DFT results

Crystal & System & Method & Remark & ΔBE(Ni 2p3/2) vs. the substrate peak [eV] \\
\hline
bare NiSi(010), in the setting Pnma, whose b is the shortest axis & surface Ni atom (bonded to 5 Si, and to Hf of the adsorbate; 0.2 Å below the adsorbate-free surface's top heavy atom) beside intact adsorbed HfCl4, coverage 0.89 per nm² & PBEsol ΔSCF on r2SCAN+rVV10 geometries & its lab check passed, but had no case like this; the thin slab distorts; the surface is metastable, as it has a lower form & 0.10 \\